{"formula": "amorphous SiO2 with 4.1 OH per nm²", "case": "Mo(CO)6 adsorbed on a full inhibitor layer of (dimethylamino)dimethyl(octyl)silane (bound by SiMe2(nOct)(NMe2) + H* → SiC10H23* + C2H7N; 2.8 per nm²), 1.45 nm² cell", "xc": "transition-state theory on ωB97M-V//r2SCAN+rVV10", "remark": "not checked against measurements; one patch of a glass that a learned potential made; the slab has a lower form; with estimated vibrations", "Arrhenius parameter Ea of molecular desorption at 250 °C [eV]": 0.72, "common logarithm of k_des in s⁻¹ for the molecularly adsorbed species leaving intact at 150 °C": 7.8, "common logarithm of k_des in s⁻¹ for the molecularly adsorbed species leaving intact at 250 °C": 9.5, "common logarithm of k_des in s⁻¹ for the molecularly adsorbed species leaving intact at 350 °C": 10.6}
{"formula": "a-Si₃N₄ with 4.3 NH₂/nm² and 4.3 NH/nm²", "case": "bis(ethylcyclopentadienyl)ruthenium adsorbed on a full inhibitor layer of (3-aminopropyl)triethoxysilane (bound by APTES → SiC9H22NO3* + H*; 1.7 per nm²), 1.16 nm² cell", "xc": "transition-state theory on optB88-vdW//r2SCAN+rVV10", "remark": "not checked against measurements; one patch of a glass that a learned potential made; the reference layer relaxed to a lower form; the slab has a lower form; with estimated vibrations", "Arrhenius parameter Ea of molecular desorption at 250 °C [eV]": 1.07, "common logarithm of k_des in s⁻¹ for the molecularly adsorbed species leaving intact at 150 °C": 5.5, "common logarithm of k_des in s⁻¹ for the molecularly adsorbed species leaving intact at 250 °C": 7.9, "common logarithm of k_des in s⁻¹ for the molecularly adsorbed species leaving intact at 350 °C": 9.6}
{"formula": "bare Mo(110)", "case": "AlCl3 adsorbed on a full inhibitor layer of butanethiol (bound by BuSH → C4H9S* + ½ H2; 5.9 per nm²), 1.54 nm² cell", "xc": "transition-state theory on optB88-vdW//r2SCAN+rVV10", "remark": "not checked against measurements; with estimated vibrations", "Arrhenius parameter Ea of molecular desorption at 250 °C [eV]": 0.44, "common logarithm of k_des in s⁻¹ for the molecularly adsorbed species leaving intact at 150 °C": 10.8, "common logarithm of k_des in s⁻¹ for the molecularly adsorbed species leaving intact at 250 °C": 11.8, "common logarithm of k_des in s⁻¹ for the molecularly adsorbed species leaving intact at 350 °C": 12.5}
{"formula": "bare TiN(100)", "case": "Mo(CO)6 adsorbed on a full inhibitor layer of butylphosphonic acid (bound by BuPO3H2 → PC4H10O3* + ½ H2; 5.6 per nm²), less one molecule per cell,, 1.78 nm² cell", "xc": "transition-state theory on optB88-vdW//r2SCAN+rVV10", "remark": "not checked against measurements; its electronic state is in doubt; with estimated vibrations", "Arrhenius parameter Ea of molecular desorption at 250 °C [eV]": 0.62, "common logarithm of k_des in s⁻¹ for the molecularly adsorbed species leaving intact at 150 °C": 9.0, "common logarithm of k_des in s⁻¹ for the molecularly adsorbed species leaving intact at 250 °C": 10.5, "common logarithm of k_des in s⁻¹ for the molecularly adsorbed species leaving intact at 350 °C": 11.4}
{"formula": "pristine W(110)", "case": "WCl5 adsorbed on a full inhibitor layer of butanethiol (bound by BuSH → C4H9S* + ½ H2; 6.1 per nm²), 1.48 nm² cell", "xc": "transition-state theory on rev-vdW-DF2//r2SCAN+rVV10", "remark": "not checked against measurements; the adsorbed precursor is ionized, so this holds only at about one per cell; with estimated vibrations", "Arrhenius parameter Ea of molecular desorption at 400 °C [eV]": 0.85, "common logarithm of k_des in s⁻¹ for the molecularly adsorbed species leaving intact at 250 °C": 8.7, "common logarithm of k_des in s⁻¹ for the molecularly adsorbed species leaving intact at 400 °C": 10.6, "common logarithm of k_des in s⁻¹ for the molecularly adsorbed species leaving intact at 550 °C": 11.7}
{"formula": "pristine Cu(100)", "case": "MoCl5 adsorbed, 1.01 nm² cell", "xc": "transition-state theory on r2SCAN+rVV10", "Arrhenius parameter Ea of molecular desorption at 250 °C [eV]": 4.34, "log10 of the prefactor of molecular desorption in s⁻¹ at 250 °C": 17.5, "common logarithm of k_des in s⁻¹ for the molecularly adsorbed species leaving intact at 150 °C": -34.2, "common logarithm of k_des in s⁻¹ for the molecularly adsorbed species leaving intact at 250 °C": -24.3, "common logarithm of k_des in s⁻¹ for the molecularly adsorbed species leaving intact at 350 °C": -17.6, "common logarithm of k_des in s⁻¹ for the molecularly adsorbed species leaving intact at 450 °C": -12.8}
{"formula": "Ru(0001), with a full layer of H in fcc hollows", "case": "MoF6 adsorbed, 1.01 nm² cell", "xc": "transition-state theory on rev-vdW-DF2//r2SCAN+rVV10", "remark": "not checked against measurements; a structure isn't fully relaxed; another reaction may be faster", "Arrhenius parameter Ea of molecular desorption at 250 °C [eV]": 0.37, "common logarithm of k_des in s⁻¹ for the molecularly adsorbed species leaving intact at 150 °C": 10.6, "common logarithm of k_des in s⁻¹ for the molecularly adsorbed species leaving intact at 250 °C": 11.5, "common logarithm of k_des in s⁻¹ for the molecularly adsorbed species leaving intact at 350 °C": 12.0, "common logarithm of k_des in s⁻¹ for the molecularly adsorbed species leaving intact at 450 °C": 12.4}
{"formula": "native oxide of tungsten, modeled as amorphous WO₃ with 4.1 OH per nm²", "case": "MoO2Cl2 adsorbed on a full inhibitor layer of butylphosphonic acid (bound by BuPO3H2 + OH* → PC4H10O3* + H2O; 1.4 per nm²), less one molecule per cell,, 1.46 nm² cell", "xc": "transition-state theory on optB88-vdW//r2SCAN+rVV10", "remark": "not checked against measurements; one patch of a glass that a learned potential made; with estimated vibrations", "Arrhenius parameter Ea of molecular desorption at 400 °C [eV]": 0.83, "common logarithm of k_des in s⁻¹ for the molecularly adsorbed species leaving intact at 250 °C": 9.8, "common logarithm of k_des in s⁻¹ for the molecularly adsorbed species leaving intact at 400 °C": 11.6, "common logarithm of k_des in s⁻¹ for the molecularly adsorbed species leaving intact at 550 °C": 12.8}